Simulation summary

monoclinic Br₆FeHf (C2/c, No. 15)
functional: r2SCAN+U+rVV10
density-of-states mass md* for holes: 8.3 m0
Nv at 300 K: 6e+20 cm^-3
splitting between the top valence band and the next same-spin band: 0.22 eV

orthorhombic CuInPoSe (I2₁2₁2₁, No. 24)
functional: r2SCAN+rVV10
σ_abs/V for a small spherical nanoparticle in water at λ = 400–700 nm: 11 μm²/μm³
σ_abs/V for a small spherical nanoparticle in water at λ = 700–1350 nm: 3.7 μm²/μm³

monoclinic C₁₅H₁₃FN₂O (C2, No. 5)
functional: r2SCAN + SOC
SOC-induced valence-band spin splitting: 0.00 meV
spin-splitting energy ΔE (CB): 0.00 meV

monoclinic Ag₂CrS₆Ti₂ (C2/m, No. 12)
functional: DFT (r2SCAN)
main component Vzz of the EFG tensor at Ti: 2.21 ×10²¹ V/m²
electric field gradient asymmetry η at the titanium nucleus: 0.65
magnitude of the Ti quadrupole coupling constant: 13.2 MHz
highest ν_NQR(Ti): 2.70 MHz

CdF2·2H2O (C2/m)
functional: r2SCAN+rVV10 shifted to the HSE06 gap
index of refraction at 589 nm for light polarized 37° from the c-axis: 1.47
RI at 589 nm (along b): 1.51
refractive index at 589 nm in a direction 49° from the a axis: 1.52

Ti5NbMn6 (Immm)
functional: DFT (r2SCAN)
mean Bader charge on titanium atoms: 1.14 e
mean Bader charge on niobium atoms: 0.46 e
mean Bader charge on manganese atoms: -1.03 e

monoclinic I₆Ni₂Rh (C2/m, No. 12)
functional: r2SCAN+U+rVV10
minimum Rh–I interatomic distance: 2.64 Å
minimum Ni–I interatomic distance: 2.71 Å

monoclinic Br₄GaLi (P2₁/c, No. 14)
functional: r2SCAN+rVV10
atomic volume: 27.9 Å³ per atom

CaLa2Bi9 (P4/mmm)
functional: r2SCAN+rVV10
formation energy from the elements: -0.57 eV/atom

orthorhombic NiO₄PbPd (Imma, No. 74)
functional: r2SCAN+U
electron density-of-states effective mass: 0.84 m0
conduction band effective density of states Nc at 300 K: 1.9e+19 cm^-3
energy distance to the next-lowest conduction band with the same spin orientation: 0.07 eV
hole effective mass: 0.75 m0
density-of-states mass md* for holes: 2.1 m0
Nv at 300 K: 7.8e+19 cm^-3

rhombohedral Ca₃In₂Pd₇ (R3̄m, No. 166)
functional: DFT (r2SCAN)
real dielectric function ε1(633 nm): -5.9
imaginary relative permittivity (2nk) at 633 nm: 16

Na2Ag3Cd (R-3m)
functional: DFT (r2SCAN)
mean imaginary part of the interband dielectric function from 800 to 2500 nm: 65

rhombohedral Au₉In₂Sr (R3̄m, No. 166)
functional: DFT (r2SCAN)
density of states at the Fermi energy: 0.31 per eV per atom

monoclinic O₁₂RhSr₄Ti₃ (C2/m, No. 12)
functional: DFT (r2SCAN)
main component Vzz of the EFG tensor at Sr: -1.23 ×10²¹ V/m²
electric field gradient asymmetry η at the strontium nucleus: 0.44
magnitude of the Sr quadrupole coupling constant: 9.10 MHz
highest ν_NQR(Sr): 1.49 MHz
main component Vzz of the EFG tensor at Rh: 7.88 ×10²¹ V/m²
electric field gradient asymmetry η at the rhodium nucleus: 0.87

monoclinic Br₆GdNa₃ (P2₁/c, No. 14)
functional: r2SCAN+rVV10
magnetization M: 0.70 Bohr magnetons per atom

monoclinic SmAg(C₂O₄)(SO₄)·2H₂O (P2₁/c, No. 14)
functional: r2SCAN+rVV10 shifted to the HSE06 gap
zero-frequency electronic refractive index: 1.70
high-frequency dielectric constant: 2.90
refractive index at 589 nm: 1.72
static electronic birefringence: 0.051
Δn(589 nm): 0.057
νd: 48

LiAg2CuCl4 (Pmn21)
functional: DFT (r2SCAN)
formation energy from the elements: -0.95 eV/atom

cubic IrRhSnZn (F4̄3m, No. 216)
functional: DFT (r2SCAN)
number of 5s electrons per tin atom in filled states: 1.3
centroid of the occupied Sn 5s PDOS (EF = 0): -9.41 eV
number of 5p electrons per tin atom in filled states: 2.9
centroid of the occupied Sn 5p PDOS (EF = 0): -5.15 eV

cubic IrOSc₃ (Pm3̄m, No. 221)
functional: DFT (r2SCAN)
formation energy from the elements: -1.70 eV/atom

monoclinic F₄O₂OsRb₂ (C2/m, No. 12)
functional: DFT (r2SCAN)
E_above_hull: 0.0 meV atom⁻¹
E_coh: 4.33 eV/atom
calculated density: 5.28 g/cm3
formation energy per atom including spin-orbit coupling: -2.250 eV/atom

triclinic F₂O₃Pt₂ (P1̄, No. 2)
functional: DFT (r2SCAN)
B/G: 2.54
longitudinal acoustic velocity: 4.53 km s⁻¹
shear sound velocity: 2.30 km s⁻¹
Debye sound velocity vD: 2.58 km s⁻¹
Debye temperature (ΘD): 342 K
minimum lattice thermal conductivity κ_min: 1.0 W/m·K

monoclinic In₃Rh₄Zr₂ (C2/m, No. 12)
functional: DFT (r2SCAN)
mean Bader charge on zirconium atoms: 1.64 e
mean Bader charge on rhodium atoms: -1.01 e
mean Bader charge on indium atoms: 0.25 e

monoclinic Cl₆LiTl₂V (C2/m, No. 12)
functional: r2SCAN+U+rVV10
abs(m_spin) on V (SOC): 1.73 μB

monoclinic Br₈CeRb₂Sr (P2/m, No. 10)
functional: r2SCAN+rVV10
main component Vzz of the EFG tensor at Rb: -3.50 ×10²¹ V/m²
electric field gradient asymmetry η at the rubidium nucleus: 0.46
magnitude of the Rb quadrupole coupling constant: 11.3 MHz
highest ν_NQR(Rb): 5.85 MHz
main component Vzz of the EFG tensor at Sr: -8.33 ×10²¹ V/m²
electric field gradient asymmetry η at the strontium nucleus: 0.59

monoclinic P₂S₇Tl₂Yb (C2/m, No. 12)
functional: r2SCAN+rVV10
number of 6s electrons per thallium atom in filled states: 1.9
VBM-referenced center of mass of the occupied Tl 6s partial DOS: -3.68 eV
number of 6p electrons per thallium atom in filled states: 0.8
number of 5d electrons per ytterbium atom in filled states: 1.9
number of 4f electrons per ytterbium atom in filled states: 13.3
VBM-referenced center of mass of the occupied Yb 4f partial DOS: -1.52 eV

tetragonal BPrPt₃ (P4mm, No. 99)
functional: DFT (r2SCAN)
mean Bader charge on praseodymium atoms: 1.77 e
mean Bader charge on platinum atoms: -0.69 e
mean Bader charge on boron atoms: 0.31 e

trigonal FeMnSi (P3m1, No. 156)
functional: DFT (r2SCAN)
orbital-resolved DOS at EF for Mn 3d (eV⁻¹ per Mn atom): 0.44
orbital-resolved DOS at EF for Fe 3d (eV⁻¹ per Fe atom): 0.45
orbital-resolved DOS at EF for Si 3p (eV⁻¹ per Si atom): 0.037

Nb3Fe8Rh (P3m1)
functional: DFT (r2SCAN)
plasma frequency: 2.03 eV
RMS Fermi velocity: 1.39 ×10⁵ m/s
electrical resistivity times electron MFP: 18.4 ×10⁻¹⁶ Ω m²
minimum plasma energy ħω_p: 1.76 eV
largest principal value of ωp: 2.15 eV
ρ × λ (best axis): 16.5 ×10⁻¹⁶ Ω m²

La3Au9Sn2 (Immm)
functional: DFT (r2SCAN)
number of 5d electrons per lanthanum atom in filled states: 2.1
centroid of the occupied La 5d PDOS (EF = 0): -2.84 eV
number of 4f electrons per lanthanum atom in filled states: 0.2
centroid of the occupied La 4f PDOS (EF = 0): -2.24 eV
number of 5d electrons per gold atom in filled states: 9.6
centroid of the occupied Au 5d PDOS (EF = 0): -4.69 eV

rhombohedral Br₁₂S₂Zr (R3̄m, No. 166)
functional: r2SCAN+rVV10
E_above_hull: 22 meV atom⁻¹
E_coh: 2.53 eV/atom
calculated density: 3.34 g/cm3

rhombohedral Ag₅Sr₂Zn₁₂ (R3̄m, No. 166)
functional: DFT (r2SCAN)
orbital-resolved DOS at EF for Sr 4d (eV⁻¹ per Sr atom): 1.04
orbital-resolved DOS at EF for Ag 4d (eV⁻¹ per Ag atom): 0.044
orbital-resolved DOS at EF for Zn 3d (eV⁻¹ per Zn atom): 0.007

Mn4Fe2Sb3 (P-4m2), 57Fe Mössbauer spectrum
functional: DFT (r2SCAN)
mean IS (rel. to alpha-iron): 0.57 mm/s